Calculations on Ga3Cu2NiZrSc2 in No. 38 with DFT-r2SCAN (remark: doubtful) yield a Hill shear modulus of 56.78 GPa, a polycrystalline Young's modulus (Hill) of 147.3 GPa, a polycrystalline Poisson's ratio ν (Hill average) of 0.297, a longitudinal wave speed c_L in a polycrystal of 5.424 km/s, a polycrystalline shear wave velocity of 2.912 km/s and a Debye temperature from elastic wave velocities of 385.2 K.

Calculations on SnLa2Se5 in No. 55 with MACE-MPA-0 (machine-learned potential) yield a Hill shear modulus of 24.25 GPa, a polycrystalline Young's modulus (Hill) of 63.95 GPa, a polycrystalline Poisson's ratio ν (Hill average) of 0.319, a longitudinal wave speed c_L in a polycrystal of 3.792 km/s, a polycrystalline shear wave velocity of 1.956 km/s and a Debye temperature from elastic wave velocities of 220.3 K.

With DFT-PBEsol, we obtain for InSc2N3 in No. 139 a Hill shear modulus of 132.1 GPa, a polycrystalline Young's modulus (Hill) of 324.6 GPa, an elastic stiffness c11 of 399.5 GPa, an elastic stiffness c12 of 84.67 GPa, an elastic stiffness c13 of 122.8 GPa and an elastic stiffness c33 of 336.5 GPa.

With MACE-MPA-0 (machine-learned potential), we obtain for Zn2AgBa in No. 166 a Hill shear modulus of 13.78 GPa, a polycrystalline Young's modulus (Hill) of 36.42 GPa, an elastic stiffness c11 of 68.30 GPa, an elastic stiffness c12 of 31.33 GPa, an elastic stiffness c13 of 16.47 GPa and an elastic stiffness c33 of 49.51 GPa.

With PET-MAD-S 1.6 (machine-learned potential), we obtain for TiHfN2 in No. 164 a Hill shear modulus of 142.3 GPa, a polycrystalline Young's modulus (Hill) of 356.8 GPa, an elastic stiffness c11 of 416.4 GPa, an elastic stiffness c12 of 132.1 GPa, an elastic stiffness c13 of 173.5 GPa and an elastic stiffness c33 of 385.0 GPa.

With PET-MAD-S 1.6 (machine-learned potential), we obtain for SnRaLi2Se4 in No. 121 a Hill shear modulus of 14.34 GPa, a polycrystalline Young's modulus (Hill) of 38.08 GPa, an elastic stiffness c11 of 57.10 GPa, an elastic stiffness c12 of 26.99 GPa, an elastic stiffness c13 of 28.90 GPa and an elastic stiffness c33 of 48.55 GPa.

With MACE-MPA-0 (machine-learned potential), we obtain for Sc2TiRu3Si3 in Amm2 a Hill shear modulus of 77.71 GPa, a polycrystalline Young's modulus (Hill) of 200.6 GPa, a polycrystalline Poisson's ratio ν (Hill average) of 0.290, a longitudinal wave speed c_L in a polycrystal of 6.424 km/s, a polycrystalline shear wave velocity of 3.491 km/s and a Debye temperature from elastic wave velocities of 468.1 K.

Calculations on SnSc3 in No. 221 with PET-MAD-S 1.6 (machine-learned potential) yield a Hill shear modulus of 31.26 GPa, a polycrystalline Young's modulus (Hill) of 81.00 GPa, an elastic stiffness c11 of 90.46 GPa, an elastic stiffness c12 of 53.84 GPa, an elastic stiffness c44 of 44.73 GPa and a polycrystalline Poisson's ratio ν (Hill average) of 0.296.

Calculations on ZrHf2Mn2S8 in No. 5 with PET-OMat-S (machine-learned potential) yield a Hill shear modulus of 23.50 GPa, a polycrystalline Young's modulus (Hill) of 61.74 GPa, a maximum zone-centre vibrational frequency of the computational cell of 356.2 1/cm, a mixing enthalpy with respect to C2/m Mn2Zr3S8 and C2/m Mn2Hf3S8 of -0.686 meV/atom, a polycrystalline Poisson's ratio ν (Hill average) of 0.314 and a longitudinal wave speed c_L in a polycrystal of 4.237 km/s.

With PET-MAD-S 1.6 (machine-learned potential), we obtain for MgYCu in P-62m a Hill shear modulus of 24.06 GPa, a polycrystalline Young's modulus (Hill) of 63.12 GPa, an elastic stiffness c11 of 83.67 GPa, an elastic stiffness c12 of 35.98 GPa, an elastic stiffness c13 of 49.25 GPa and an elastic stiffness c33 of 66.94 GPa.

Calculations on Al3InP2Sb2 in No. 35 with DFT-PBEsol yield a Hill shear modulus of 32.18 GPa, a polycrystalline Young's modulus (Hill) of 82.60 GPa, a polycrystalline Poisson's ratio ν (Hill average) of 0.283 and a theoretical Vickers hardness (H_v, empirical model) of 4.859 GPa.

Calculations on Sn2CdPbSe2S2 in No. 12 with DFT-r2SCAN yield a Hill shear modulus of 22.68 GPa, a polycrystalline Young's modulus (Hill) of 57.29 GPa, a maximum zone-centre vibrational frequency of the computational cell of 219.5 1/cm, a polycrystalline Poisson's ratio ν (Hill average) of 0.263, a longitudinal wave speed c_L in a polycrystal of 3.350 km/s and a polycrystalline shear wave velocity of 1.900 km/s.

With MEAM (force field), we obtain for CoMn8 in No. 139 (remark: not the ground state) a Hill shear modulus of 42.06 GPa, a polycrystalline Young's modulus (Hill) of 115.0 GPa, an elastic stiffness c11 of 212.2 GPa, an elastic stiffness c12 of 88.90 GPa, an elastic stiffness c13 of 128.9 GPa and an elastic stiffness c33 of 172.6 GPa.

Calculations on FrK2Ag2AuBi2 in C2/m with PET-MAD-S 1.6 (machine-learned potential) yield a Hill shear modulus of 10.17 GPa, a polycrystalline Young's modulus (Hill) of 25.89 GPa, a maximum zone-centre vibrational frequency of the computational cell of 170.0 1/cm, a mixing enthalpy with respect to R-3m FrK2Au3Bi2 and R-3m FrK2Ag3Bi2 of -6.698 meV/atom, a polycrystalline Poisson's ratio ν (Hill average) of 0.272 and a longitudinal wave speed c_L in a polycrystal of 2.196 km/s.

Calculations on Zn2Sn4Pb2SeS7 in No. 1 with PET-OMat-S (machine-learned potential) yield a Hill shear modulus of 13.78 GPa, a polycrystalline Young's modulus (Hill) of 34.29 GPa, a maximum zone-centre vibrational frequency of the computational cell of 296.7 1/cm, a mixing enthalpy with respect to Cm PbSn2ZnS4 and Cm PbSn2ZnSe4 of -0.554 meV/atom, a polycrystalline Poisson's ratio ν (Hill average) of 0.244 and a longitudinal wave speed c_L in a polycrystal of 2.807 km/s.

Calculations on CuNaRbAs in No. 11 with DFT-r2SCAN yield a Hill shear modulus of 9.86 GPa, a polycrystalline Young's modulus (Hill) of 24.82 GPa, a polycrystalline Poisson's ratio ν (Hill average) of 0.259, a longitudinal wave speed c_L in a polycrystal of 2.858 km/s, a polycrystalline shear wave velocity of 1.630 km/s and a Debye temperature from elastic wave velocities of 178.4 K.

With SevenNet-l3i5 (machine-learned potential), we obtain for AuBa2O2Br in No. 166 a Hill shear modulus of 11.19 GPa, a polycrystalline Young's modulus (Hill) of 30.61 GPa, an elastic stiffness c11 of 62.70 GPa, an elastic stiffness c12 of 33.79 GPa, an elastic stiffness c13 of 25.74 GPa and an elastic stiffness c33 of 55.30 GPa.

With PET-OMat-S (machine-learned potential), we obtain for Co9WTa2 in No. 164 a Hill shear modulus of 127.2 GPa, a polycrystalline Young's modulus (Hill) of 322.2 GPa, an elastic stiffness c11 of 428.0 GPa, an elastic stiffness c12 of 145.9 GPa, an elastic stiffness c13 of 117.5 GPa and an elastic stiffness c33 of 453.2 GPa.

With PET-OMat-S (machine-learned potential), we obtain for HfZr3Ti4Ge4 in Amm2 a Hill shear modulus of 60.33 GPa, a polycrystalline Young's modulus (Hill) of 155.6 GPa, a maximum zone-centre vibrational frequency of the computational cell of 304.2 1/cm, a mixing enthalpy with respect to I4/mmm HfTiGe and I4/mmm ZrTiGe of 0.738 meV/atom, a polycrystalline Poisson's ratio ν (Hill average) of 0.289 and a longitudinal wave speed c_L in a polycrystal of 5.332 km/s.

With DFT-PBEsol, we obtain for tetragonal silver indium diselenide a Hill shear modulus of 14.36 GPa, a polycrystalline Young's modulus (Hill) of 39.59 GPa, an elastic stiffness c11 of 65.63 GPa, an elastic stiffness c12 of 48.75 GPa, an elastic stiffness c13 of 48.35 GPa and an elastic stiffness c33 of 64.57 GPa.

With MACE-MPA-0 (machine-learned potential), we obtain for Ni6Hf5Mg in No. 71 a Hill shear modulus of 39.83 GPa, a polycrystalline Young's modulus (Hill) of 107.5 GPa, a maximum zone-centre vibrational frequency of the computational cell of 249.6 1/cm, a polycrystalline Poisson's ratio ν (Hill average) of 0.350, a longitudinal wave speed c_L in a polycrystal of 3.972 km/s and a polycrystalline shear wave velocity of 1.909 km/s.

Calculations on SnTiHfSe3S3 in No. 8 with PET-OMat-S+D3(BJ) (machine-learned potential) yield a Hill shear modulus of 21.85 GPa, a polycrystalline Young's modulus (Hill) of 55.07 GPa, a maximum zone-centre vibrational frequency of the computational cell of 322.1 1/cm and a polycrystalline Poisson's ratio ν (Hill average) of 0.260.

Calculations on SnPb4Te5 in No. 139 with MACE-MPA-0 (machine-learned potential) yield a Hill shear modulus of 20.42 GPa, a polycrystalline Young's modulus (Hill) of 52.01 GPa, an elastic stiffness c11 of 64.52 GPa, an elastic stiffness c12 of 39.37 GPa, an elastic stiffness c13 of 11.12 GPa and an elastic stiffness c33 of 91.77 GPa.

Calculations on Ni5IrCoMn2 in No. 8 with MACE-MPA-0 (machine-learned potential) yield a Hill shear modulus of 93.53 GPa, a polycrystalline Young's modulus (Hill) of 238.7 GPa, a maximum zone-centre vibrational frequency of the computational cell of 238.0 1/cm, a mixing enthalpy with respect to C2/m Mn2Co2Ni5 and C2/m Mn2Ir2Ni5 of -3.478 meV/atom, a polycrystalline Poisson's ratio ν (Hill average) of 0.276 and a longitudinal wave speed c_L in a polycrystal of 5.439 km/s.